At the DFT (r2SCAN) level, the (010) facet of orthorhombic Ba2FeNi2N2 [Cmce, no. 64] (Ba termination above NiN) shows a surface energy of 0.50 J/m². According to DFT (r2SCAN), the (10-1) facet of monoclinic ZrTiO4 [P2/c, no. 13] (O termination above ZrTiO2) has a surface energy of 1.47 J/m². At the DFT (r2SCAN) level, the (100) surface of TbNiAl2 [Cmcm] (ending in TbNiAl2 over TbNiAl2) shows a surface energy of 1.79 J/m². At the DFT (r2SCAN) level, the (100) surface of Ti3Bi [Pm-3n] (ending in half a plane of Ti over Ti2Bi) shows a surface energy of 1.40 J/m². According to DFT (r2SCAN), the (10-11) surface of Fe3AlGe [R-3m] (ending in FeAl over Ge) has a surface energy of 1.80 J/m². According to DFT (r2SCAN), the (10-10) surface of hexagonal WSi2 [P6222] (ending in half a plane of W over 2 Si) has a surface energy of 2.42 J/m². At the DFT (r2SCAN) level, the (11-20) surface of Sr6CaSn(BO3)6 [R-3] (ending in O over half a plane of Sr and Sr) shows a surface energy of 0.98 J/m². At the r2SCAN+rVV10 level, the (111) facet of monoclinic UH8C14O6 [C2/m, no. 12] (O termination above H) shows a surface energy of 0.36 J/m². At the DFT (r2SCAN) level, the (100) facet of monoclinic Sr2P2S6 [P2_1/c, no. 14] (S termination above S and Sr) shows a surface energy of 0.27 J/m². According to DFT (r2SCAN), the (10-1) facet of monoclinic RbNaTiO3 [C2/c, no. 15] (O termination above RbNaTiO) has a surface energy of 0.65 J/m². According to r2SCAN+rVV10, the (0001) facet of trigonal WSeS [P-3m1, no. 164] (Se termination above W) has a surface energy of 0.20 J/m². According to DFT (r2SCAN), the (010) facet of gamma-orthorhombic B (B (out of 3 B) termination above 2 B (out of 3 B), 2 B, 2 B, 2 B, 2 B, 3 B, 3 B and 2 B) has a surface energy of 3.09 J/m². At the DFT (r2SCAN) level, the (10-1) facet of monoclinic CuCo(PO4)2 [P2_1/m, no. 11] (3 O termination above Co) shows a surface energy of 0.32 J/m². At the DFT (r2SCAN) level, the (100) facet of cubic LiSr4B3N6 [Im-3m, no. 229] (half a layer of Sr termination above N) (remark: The ionisation energy lies outside the usual range, so it may be wrong) shows a surface energy of 1.18 J/m². According to DFT (r2SCAN), the (110) surface of FeCo3Ga4 [P4/mmm] (ending in FeCo3Ga4 over FeCo3Ga4) has a surface energy of 1.60 J/m². According to DFT (r2SCAN), the (100) facet of rock-salt YSe (YSe termination above YSe) has a surface energy of 0.47 J/m².